DFT results

Formula, Symmetry, Case, Method, Remark, Result
single H atom on hydroxylated monoclinic-phase HfO2(001) with a bridging OH density of 7.6 nm⁻², -, coverage 0.95 per nm², r²SCAN+rVV10, not checked against measurements, adsorption energy E_ads (negative = exothermic) -0.52 eV; adsorption energy referenced to half a gas-phase H2 molecule 1.81 eV
clean (110) facet of W, -, "Mo(C6H6)2 adsorbed on a full inhibitor layer of acetic acid (bound by AcOH → C2H3O2* + ½ H2; 7.4 per nm²), 1.48 nm² cell", r²SCAN+rVV10, -, "shortest C–H distance between the molecule and an inhibitor (C in the molecule, H in the inhibitor) 2.81 angstrom; precursor Mo height above the top non-hydrogen atom of the undisturbed layer 4.8 angstrom; q_Bader of the adsorbed molecule 0.02 e"
InGaZnO4, P2/m, "Hf on In's site next to Li on Zn's site, with its cations ordered, in its lowest form at each charge", DFT-HSE06, not checked against measurements, "trace of the relaxation volume tensor for q = +1, E_F at the VBM -0.9 Å³; V_rel (q = +1, E_F = CBM) 2.8 Å³"
Mo adatom adsorbed above the outer Se atomic plane of free-standing monolayer Janus 2H-MoSSe, -, -, DFT-HSE06, the same atoms are lower as another defect; not checked against measurements, binding energy of the free neutral atom to the sheet (positive if bound) 0.45 eV
clean NiSi(010) surface (indexed in Pnma with b as the shortest axis), -, "C atom (in C4H10Al; bonded to 2 H, C and Al, and to Ni of the surface) of reacted AlEt3 (split into C4H10Al (on Ni) and C2H5 (on Si)), coverage 0.89 per nm²", r²SCAN ΔSCF on r²SCAN+rVV10 geometries, "not checked against measurements; the thin slab distorts; the surface is metastable, as it has a lower form; other products may be lower", "core-level C 1s binding-energy shift (relative to C bonded to 2 H, C and Al in gaseous AlEt3, after adding the adsorbate-free surface's work function) -0.97 eV; initial-state part of the C 1s shift (relative to C bonded to 2 H, C and Al in gaseous AlEt3, after adding the adsorbate-free surface's work function) 1.58 eV; final-state (screening) part of the C 1s shift (relative to C bonded to 2 H, C and Al in gaseous AlEt3, after adding the adsorbate-free surface's work function) -2.55 eV"
F-terminated α-quartz SiO2(0001) (9.7 F/nm²), -, "etch step (*O)2SiF2 + HF(g) → (*O)SiF3 + *OH (HF breaking the Si-O back bond), 1.44 nm² cell", r²SCAN+rVV10, -, Si-F distance at the transition state (a bond that the reaction forms) 1.82 Å; O-H distance at the transition state (a bond that the reaction forms) 1.14 Å; scissile F–H bond length in the transition structure 1.24 angstrom; scissile Si–O bond length in the transition structure 1.76 angstrom; lower limit for the imaginary reaction-coordinate frequency of the activated complex 676 cm-1
"ZrO2(-111) in the monoclinic phase, hydroxylated with 4.5 bridge-site OH per nm²", -, "etch step *Zr + *OH + HCl(g) + H2O(g) → *Zr-Cl + H2O(g) + H2O(g) (HCl turning OH into H2O, with H2O as the proton's relay), 1.33 nm² cell", r²SCAN+rVV10, not checked against measurements; a better way to the gas may need less, total desorption energy of both gaseous products 2.42 eV
TiSi, Pnma, "free-standing [100] nanowire (d = 0.76 nm), 20 atoms per repeat, as Ti10Si10", DFT-r2SCAN, "not checked against measurements; magnetic here, unlike the bulk, perhaps spuriously", "excess energy with respect to bulk at 0 K 1.095 eV per atom; energy relative to bulk, normalised to the nominal surface area (T = 0 K) 2.26 J m⁻²"
pseudomorphic aluminum monolayer on ruthenium (0001), -, -, DFT-PBEsol, the added element's arrangement is assumed, electron work function 4.39 eV
amorphous In2O3, -, "O atom (of a hydroxyl; neighbours In at 2.25 Å (which has 5 O), In at 2.30 Å (6 O), In at 2.35 Å (6 O); H at 0.996 Å; 1.0 Å from the defect) at interstitial H (charge +1; as a hydroxyl; nearest metals In at 2.6 Å, In at 2.6 Å, In at 2.9 Å, In at 3.0 Å and In at 3.2 Å), 1 eV broadening, energy scale calibrated to ZnO's measured peak", r²SCAN with a full core hole, not checked against measurements; a learned potential made the glass, O K-edge XAS peak cross-section (1st of 3 peaks) 0.85 Mb; O K-edge XAS intensity at the top of peak 2 of 3 (as a cross section) 1.16 Mb; maximum cross-section of the 3rd of 3 peaks in the O K-edge absorption spectrum 1.19 Mb
"He–Ne pair (neutral atoms, isolated)", -, "lowest electronic state found, relative to the separate atoms", scalar-relativistic PBE0, the same calculation in r2SCAN missed its lab check on noble gases' repulsion below 80 eV, interatomic potential at 0.05 Å 4238.1 eV; interatomic potential at 0.07 Å 2733.0 eV; interatomic potential at 0.1 Å 1661.3 eV; interatomic potential at 0.125 Å 1185.4 eV; interatomic potential at 0.15 Å 880.1 eV; interatomic potential at 0.2 Å 521.1 eV
"Ge(100)-(2×1), with one Cl on each dimer atom", -, "etch step H(g) → H (on its neighbour Ge), with the surface's Ge-Ge parted (the first reaction of H• near the Ge-Ge back bond of (*Ge)2GeCl2; once the site has reacted with 1 Cl2), 1.28 nm² cell", transition-state theory on rev-vdW-DF2//r²SCAN+rVV10, r2SCAN+rVV10 missed its lab check on barriers; a lower path may exist; another bond may react more easily; includes the strain of a crowded layer; semilocal DFT tends to lower or remove radicals' barriers; the saddle may be that of another motion, "log10(rate/s⁻¹) per free site, from the gas at 1 Torr and 250 °C 5.7; log10(rate/s⁻¹) per free site, from the gas at 1 Torr and 600 °C 5.6"
gaseous Mo(NtBu)(OH)⁻, -, "triplet, anion of: (tert-butylimido)(hydroxo)molybdenum", PBE0-D3(BJ)//ωB97X-D3(BJ), "the singlet is spin-contaminated, so the true gap is probably about twice this", S–T gap E_singlet − E_triplet (without ZPVE) 0.30 eV
zinc-blende AlAs, F-43m, "Si on the Al site (Si_Al), charge +1", DFT-r2SCAN, such values missed their lab check, As 3d binding-energy shift from the defect-free crystal in the initial-state approximation (average of 4 atoms 2.4 Å from the defect center) 0.83 eV
GaAuLi2, F-43m, -, RPBE, not checked against measurements, electron-phonon coupling constant λ 0.516; electron–phonon transport coupling parameter 0.514; logarithmic average phonon frequency ω_log 10.9 meV
gas-phase dissociation GeMeEt → GeEt + CH3, -, -, B2GP-PLYP-D3(BJ)//ωB97X-D3(BJ), not checked against measurements, ΔE_diss(0 K) 2.69 eV
a Si dangling bond (backed by three C) with Sb in place of the Si near the interface of SiO2 on the polar faces of 4H-SiC, -, "0.8 Å into the 4H-SiC from interface 1, the Si face, (0001), of 4H-SiC against SiO2", DFT-HSE06, one site in one model, "integrated spin density in charge state 0 0.00 μB; d_min of the Sb atom (bond to C, q = 0) 2.143 angstrom; atomic charge of Sb in the intrinsic atomic orbital basis, charge state 0 0.84 e"
formation of Mo(NH)* and O* from MoO(NH)* on the Mo/N-terminated β-Mo2N(001) slab, -, -, rev-vdW-DF2, the saddle has no imaginary mode on a rigid slab, molybdenum-oxygen distance in the activated complex (bond being broken) 2.62 angstrom; net Bader charge on the adsorbate in the activated complex -1.25 e; change in forward activation energy on including zero-point energy -0.04 eV
amorphous In-Ga-Zn oxide (In:Ga:Zn = 1:2:1), -, "O atom (bonded to 2 In and 1 Ga; 2.40 Å from the defect) at an O vacancy holding one H (charge -1; as H on metal; the missing O was bonded to 1 In, 2 Ga and 1 Zn; nearest metals Ga at 1.8 Å, In at 2.0 Å, In at 2.2 Å, Zn at 2.5 Å and In at 3.2 Å)", LAK on r²SCAN geometries, "such values missed their lab check; a learned potential made the glass; the structure isn't a minimum in HSE06; metals trap two of the electrons, and in HSE06 such forms are almost never as stable as charge +1", NQCC C_Q for ¹⁷O 3.38 MHz
alpha-Al2O3, R-3c, "As on the Al site (As_Al), charge -3, spin 1/2, about C1 symmetry, nucleus: Al with 6 O at 1.83 to 1.98 Å, 4.56 Å from the atom with the most spin", DFT-HSE06, this charge is never the stable one; the isotropic part lacks core polarization, isotropic component of the aluminum-27 hyperfine interaction 23.2 MHz; axial part b of the aluminum-27 hyperfine interaction (A∥ = A_iso + 2b) 1.30 MHz
gaseous TiEt2, -, -, PBE0-D3(BJ), -, Ti-C bond length (central atom to ligand) 2.089 angstrom; intrinsic atomic orbital charge on the central Ti 0.81 e; net Bader charge on the Ti center 1.18 e
β-Si3N4, -, "H–O complex (H_i–O_i), charge +1, C1 symmetry, atom: the defect's O, with 1 H and 1 N as neighbours", DFT-r2SCAN, -, largest wavenumber from the one-atom partial Hessian (rest of the lattice frozen) 946 cm-1; middle principal Einstein frequency of the atom with the rest of the lattice held fixed 664 cm-1; Einstein wavenumber along the softest principal axis (all other atoms fixed) 359 cm-1
gaseous TiCl3, -, 10 Pa in 100 Pa of N2, unimolecular rate theory on r²SCAN-D4//PBE0-D3(BJ), the same calculation in ωB97M-V missed its lab check on main-group rates, log10 of an upper bound on the summed rates of all one-step unimolecular decomposition channels in s⁻¹ at 100 °C -48.8; log10 of an upper bound on the summed rates of all one-step unimolecular decomposition channels in s⁻¹ at 200 °C -35.7; log10 of an upper bound on the summed rates of all one-step unimolecular decomposition channels in s⁻¹ at 300 °C -27.3; log10 of an upper bound on the summed rates of all one-step unimolecular decomposition channels in s⁻¹ at 400 °C -21.5
"deposition of NbSi2(s) from NbF5(g) and 13/2 SiH2I2(g), releasing 5/4 SiF4(g), 13/4 SiI4(g) and 13/2 H2(g)", -, -, ωB97M(2) with measured sublimation enthalpies and rev-vdW-DF2's formation energy of the solid, the same calculation in ωB97M-V missed its lab check, Δ_rH(298 K) -4.61 eV